First-principles data

monoclinic K4Hf2O2F10 (C2/m) by BSE on r2SCAN → O K-edge linear dichroism 17.99 Mb, BSE depth of the lowest-energy O K-edge XAS peak below the CBM 6.6 eV